Calculated properties

r²SCAN run on NaLiAl2TiSi3O12 [#4] finished: density = 3.06 g/cm³, energy above competing phases = 25 meV/atom, cohesive energy = 6.17 eV/atom
r²SCAN run on ReB2-type RuB2 finished: density = 7.65 g/cm³, energy above competing phases = 15 meV/atom, cohesive energy = 6.50 eV/atom, states at Fermi level = 0.35 per eV per atom [experiment: RuB2 (Pmmn): density = 7.567 g/cm³ (X-ray)]
r²SCANh run on TlZn3Be8Te12 [#1] finished: density = 5.50 g/cm³
r²SCAN run on Nb3ReOs [R-3m] finished: density = 13.29 g/cm³, energy above competing phases = 2 meV/atom, cohesive energy = 7.31 eV/atom, states at Fermi level = 0.27 per eV per atom
r²SCAN run on TiNbCoNiSi2 [#26] finished: density = 6.66 g/cm³, energy above competing phases = 0 meV/atom, cohesive energy = 5.75 eV/atom, states at Fermi level = 0.16 per eV per atom
r²SCAN+U run on CuMn2AlO6 [Ibca] finished: density = 5.05 g/cm³, energy above competing phases = 46 meV/atom
r²SCAN run on Mg12Ni5Ti2O21 [C2] finished: density = 4.41 g/cm³, energy above competing phases = 56 meV/atom, cohesive energy = 5.36 eV/atom
r²SCAN+rVV10 run on Rb2AgSbTe4 [#70] finished: density = 5.09 g/cm³, energy above competing phases = 50 meV/atom, cohesive energy = 2.76 eV/atom
r²SCAN run on Nb3Cr3N [#227] finished: density = 7.92 g/cm³, energy above competing phases = 107 meV/atom, cohesive energy = 5.28 eV/atom, states at Fermi level = 0.69 per eV per atom
r²SCANh run on AgGa15As15I [Cm], no spin finished: density = 5.36 g/cm³
r²SCAN run on KIr2HgPb5 [#140] finished: density = 10.57 g/cm³, energy above competing phases = 104 meV/atom, cohesive energy = 3.30 eV/atom, states at Fermi level = 0.43 per eV per atom
r²SCAN+rVV10 run on NaTeO3F [P21/c] finished: density = 4.43 g/cm³, energy above competing phases = 19 meV/atom, cohesive energy = 3.83 eV/atom
r²SCAN+U+rVV10 run on Cu(NO3)2 [#88] finished: density = 2.61 g/cm³, energy above competing phases = 18 meV/atom
r²SCAN+rVV10 run on CsTi10Ge10Sb10 [#139] finished: density = 6.92 g/cm³, energy above competing phases = 25 meV/atom, cohesive energy = 4.30 eV/atom, states at Fermi level = 0.43 per eV per atom
r²SCAN+rVV10 run on Na2GeS3 [#14] finished: density = 2.61 g/cm³, energy above competing phases = -10 meV/atom, cohesive energy = 3.59 eV/atom [experiment: density = 2.51 g/cm³ (monoclinic)]
r²SCAN run on ScAlP2 [#156] finished: density = 2.75 g/cm³, energy above competing phases = 237 meV/atom, cohesive energy = 4.58 eV/atom
r²SCAN run on In2GaAlO6 [#2] finished: density = 5.82 g/cm³, energy above competing phases = 19 meV/atom, cohesive energy = 5.08 eV/atom
r²SCAN run on WFeSi [F-43m] finished: density = 10.62 g/cm³, cohesive energy = 5.93 eV/atom
r²SCAN run on rutile ZnF2 finished: density = 4.94 g/cm³, cohesive energy = 3.64 eV/atom [experiment: density = 4.84 g/cm³ (tetragonal), cohesive energy = 244.8 kcal/mol]
r²SCAN run on Ge12Si12O47Te [#1] finished: density = 3.55 g/cm³, energy above competing phases = 92 meV/atom, cohesive energy = 5.57 eV/atom
r²SCAN+rVV10 run on ordered Cd0.5Zn0.5Te [#160] finished: density = 5.74 g/cm³, energy above competing phases = 21 meV/atom, cohesive energy = 2.51 eV/atom
r²SCAN+rVV10 run on Sb2O5 [C2/c] finished: density = 6.73 g/cm³, cohesive energy = 4.33 eV/atom [experiment: density = 6.7 g/cm³, cohesive energy = 4.2 eV per atom]
r²SCAN run on Nb2VTe4 [C2/m] finished: density = 7.26 g/cm³, energy above competing phases = 9 meV/atom, cohesive energy = 4.38 eV/atom, states at Fermi level = 0.43 per eV per atom
r²SCAN run on Ra5Ag10HfGe4S20 [#23] finished: density = 5.47 g/cm³, energy above competing phases = 13 meV/atom, cohesive energy = 3.90 eV/atom
r²SCAN run on K3InO3 [#12] finished: density = 3.36 g/cm³, energy above competing phases = 18 meV/atom, cohesive energy = 3.48 eV/atom
r²SCAN+U run on KFeP2O7 [#14] finished: density = 3.05 g/cm³, energy above competing phases = -42 meV/atom
r²SCAN run on Ru3BeO [P3m1] finished: density = 9.98 g/cm³, energy above competing phases = 60 meV/atom, cohesive energy = 6.24 eV/atom, states at Fermi level = 0.49 per eV per atom
r²SCAN run on GaAs [#58] finished: density = 5.20 g/cm³, energy above competing phases = 39 meV/atom, cohesive energy = 3.27 eV/atom [experiment: GaAs (cubic, F-43m): density = 5.32 g/cm³ (298 K); GaAs (zincblende, F-43m): cohesive energy = 155 kcal/mol, or 3.36 eV per atom]
r²SCAN+rVV10 run on HgMoSe2 [#187] finished: density = 8.41 g/cm³, energy above competing phases = 21 meV/atom, cohesive energy = 3.58 eV/atom
revTPSS run on tetragonal Fe2B [I4/mcm] finished: density = 7.76 g/cm³, states at Fermi level = 0.65 per eV per atom [experiment: density = 7.3 g/cm³ (298 K)]
r²SCAN run on Ni3Si [I-4] finished: density = 7.79 g/cm³, energy above competing phases = 80 meV/atom, cohesive energy = 5.01 eV/atom, states at Fermi level = 0.62 per eV per atom [experiment: Ni3Si (cubic, Pm-3m): density = 7.87 g/cm³ (calculated from X-ray lattice constants)]
r²SCAN run on K2Ti2O5 [#12] finished: density = 2.73 g/cm³, energy above competing phases = 24 meV/atom, cohesive energy = 5.70 eV/atom